product complex of the gas-phase protolysis Ni(EtCp)2 + CH3OH → Ni(CH3O)(EtCp) + EtCpH, triplet; EtCpH: 1-ethylcyclopentadiene
functional: ωB97M-V//ωB97X-D3(BJ)
remark: not checked against measurements
enthalpy minus the summed enthalpies of the isolated reactants, all at 298 K: 49.5 kJ/mol

a single Mo adatom on Cu(100) with Al in a quarter of its top layer
functional: transition-state theory on PBEsol with r²SCAN+rVV10's prefactor
remark: not checked against measurements; the added element's arrangement is assumed; the prefactor is assumed, and may be tenfold off
adatom-surface atom exchange rate per path at 25 °C: 1.1e+06 s⁻¹
adatom-surface atom exchange rate per path at 100 °C: 2.1e+07 s⁻¹
adatom-surface atom exchange rate per path at 250 °C: 6.1e+08 s⁻¹
adatom-surface atom exchange rate per path at 400 °C: 4e+09 s⁻¹

gaseous AlCl(NH2)2, name: diamidochloroaluminium
functional: G0W0@ωB97X-D3(BJ)//ωB97X-D3(BJ)
remark: not checked against measurements
IE of occupied level 8, numbered from the top with degenerate levels merged: 16.7 eV
IE of occupied level 9, numbered from the top with degenerate levels merged: 24.7 eV
IE of occupied level 10, numbered from the top with degenerate levels merged: 26.4 eV

SiH2I on Si-terminated tetragonal WSi2(112) with 5.6 preadsorbed I atoms per nm², 1.24 nm² of surface per periodic cell
functional: rev-vdW-DF2
remark: the surface itself rearranges; the layer rearranges into a higher form than its reference, and a lower one may exist; an adsorbed state may be short-lived; the layer has a lower arrangement that the search missed; may include a further rebuilding of the surface
shortest bond from adsorbate Si to surface Si: 2.40 Å
d_Si–H of the adsorbed species: 1.49 Å
d_Si–I of the adsorbed species: 2.48 Å

alpha-GaN, pair made of the N vacancy and a Mn substitutional on Ga (V_N–Mn_Ga), ground-state structure at each charge state q
functional: DD-r²SCAN
remark: not checked against measurements
relaxation volume of the defect with charge +1, electron chemical potential at the VBM: -0.7 Å³
ΔV_rel (q = +1, E_F = E_C): 5.3 Å³
dΔE_f/dε for (001) in-plane biaxial strain (positive in tension), q = +1, ε_F = 0 at the VBM: -91 meV/%
rate of change of the formation energy with uniaxial-stress tensile strain along [100], q = +1, Fermi energy at the valence band edge, lowest value over orientations: -38 meV/%
upper limit over orientations of the formation energy vs. tensile strain slope, uniaxial stress along [100], charge +1, Fermi energy at the valence band edge: -27 meV/%

gaseous Al(O2CH), name: (formato)aluminium
functional: G0W0@ωB97X-D3(BJ)//ωB97X-D3(BJ)
remark: not checked against measurements
IE of occupied level 2, numbered from the top with degenerate levels merged: 12.3 eV
IE of occupied level 3, numbered from the top with degenerate levels merged: 14.0 eV
IE of occupied level 4, numbered from the top with degenerate levels merged: 16.1 eV
IE of occupied level 5, numbered from the top with degenerate levels merged: 16.9 eV
IE of occupied level 6, numbered from the top with degenerate levels merged: 17.7 eV
IE of occupied level 7, numbered from the top with degenerate levels merged: 21.2 eV

diamond (space group Fd-3m) doped with 0.781 at.% substitutional antimony on carbon sites (1.4×10²¹ atoms/cm³), periodic charge-neutral doping, pristine r2SCAN lattice constants, SOC not included
functional: HSE06 on r²SCAN geometries
remark: not checked against measurements
doping-induced energy shift of the bottom level of the split CB edge manifold: -0.259 eV
spectral weight of the lowest level of the split conduction band edge: 47 %
doping-induced shift of the second-lowest level of the split conduction band edge: -0.062 eV
spectral weight carried by the second-lowest level arising from the conduction-band-edge splitting: 49 %

Nb(110) (clean surface), ordered monolayer of the phosphonic acid C8H19O3P (R-PO(OH)2 → RPO3H* + ½ H2, R = octyl), 2-molecule cell, 3.72 molecules/nm²
functional: optB88-vdW on rev-vdW-DF2 geometries
remark: this kind of calculation missed its lab check; such changes were mostly too negative; noisy by about 0.05 eV
work function shift relative to the uncoated surface: -1.98 eV

reaction Me-amd* → CH3NC(CH3)NCH2* + H* on Al-terminated Ni2Al3(10-11), Me-amd: N,N'-dimethylacetamidinate
functional: r²SCAN+rVV10//rev-vdW-DF2
remark: the same calculation in rev-vdW-DF2 missed its lab check
intrinsic activation energy of the surface step, from the adsorbed reactant: 1.26 eV

β-Si3N4(0001) surface terminated with 6.0 NH2 and 6.0 NH per nm², band of the C-H stretch of CH bonded to two C (5 modes per cell) at the reacting site after the step N-H* + SiPh(OMe)3 → N-SiPh(OMe)2* + MeOH, cell covering 1.5 square nanometres
functional: GGA-PBEsol
remark: not checked against measurements; the product may have lower forms; rough, from few k-points
IR band intensity per simulation cell (sum over both field directions parallel to the surface): 39 km/mol

Cl diffusion along the coincidence interface of Ir(111) with N-terminated wurtzite AlN(000-1), 4:3 coincidence cell, rotation angle 30°, AlN strained by 1% and 1%
functional: GGA-PBEsol
remark: the same calculation in r2SCAN missed its lab check; an idealized interface
relative energy of substitutional Cl, referenced to the most stable Cl state there: 0.17 eV
relative energy of the Cl interstitial or interstitialcy, referenced to the most stable Cl state there: 0.00 eV

otherwise H-covered Si(001)-2×1, band of the Si-H stretch of SiH bonded to three Si (one mode per cell) at the reacting site after the step BH3(g) → BH2* + H* (at neighbouring atoms of two dimers in one row (bare Si and bare Si)), 2.4 nm² cell
functional: GGA-PBEsol
remark: not checked against measurements; the product may have lower forms
infrared intensity I_⊥ (per cell, field perpendicular to the surface plane): 8.3 km/mol

bulk MgF2 in P42/mnm, etch reaction MgF2(s) + 2 Hdmae(g) → Mg(dmae)2(g) + 2 HF(g) (dmae = 2-dimethylaminoethoxide)
functional: RPBE//r²SCAN+rVV10
remark: only r2SCAN+rVV10 has a lab check's verdict
net reaction energy per atom removed: 3.41 eV

Ru in P63/mmc, Si–Si solute pair (both atoms on Ru lattice sites), 96-site supercell, pair separation 5.02 Å, ideal site separation 5.06 Å, 1 common host neighbor
functional: r²SCAN
remark: this method missed its lab check on indium's pairs in Cu and Ag; the interaction reaches far, so further shells and periodic images may matter
E_b (positive if bound): 0.089 eV

C–SiI2 bond scission in cyclo[CH(SiI2)CHCHCHCH]* giving (Cp)* + SiI2* on Ni/Si-terminated NiSi(010) (lattice axes b < a < c)
functional: RPBE//rev-vdW-DF2
remark: a bond is so stretched that an adsorbate may be little more than its pieces; the barrier may be far too high, as the path may not begin at the reactant's lowest pose
intrinsic activation energy of the surface step, from the adsorbed reactant: 0.88 eV

HfS2 (P-3m1) with P on 2.08% of the S sites (6.2×10²⁰ cm⁻³), layered crystal in bulk form, neutral dopant superlattice, r2SCAN+rVV10 cell parameters of the undoped host, SOC excluded
functional: HSE06 on r²SCAN+rVV10 geometries
remark: not checked against measurements
theoretical undoped host band gap: 1.855 eV
theoretical bandgap from the top of the filled bands to the bottom of the empty bands in the doped cell, on the sampled k-mesh: 0.803 eV